First-principles data

[r2SCAN] amorphous Fe4Co3B3 (remark: a learned potential made the glass; this method failed its lab check): lattice thermal conductivity at 300 K = 0.91 W/mK
[HSE06] amorphous SiO2, H on O's site, mean over sites (remark: this method missed its lab check; a learned potential made the glass; HSE06 spreads holes too much in silica): vertical transition level (0 → +1) relative to the valence band maximum = 1.83 eV, Ec − E_vert(0→+1) = 5.67 eV, vertical transition level (0 → -1) relative to the valence band maximum = 7.32 eV, Ec − E_vert(0→-1) = 0.17 eV, vertical transition level (-1 → 0) relative to the valence band maximum = 3.36 eV, Ec − E_vert(-1→0) = 4.13 eV
[r2SCAN+rVV10] amorphous Si–Ca–O–N (31.3 at.% Si, 10.4 at.% Ca, 28.5 at.% O and 29.7 at.% N) (remark: a learned potential made the glass): specific heat capacity in the harmonic approximation at 500 K = 0.922 J/(g K), specific heat capacity in the harmonic approximation at 600 K = 0.979 J/(g K)
[HSE06] amorphous SiN1.333, As(Si), mean value for the sites sampled (remark: this method missed its lab check in oxides; a learned potential made the glass; only 2 of 6 sites gave a value): vertical transition level (+1 → 0) relative to the valence band maximum = 3.80 eV, Ec − E_vert(+1→0) = 0.54 eV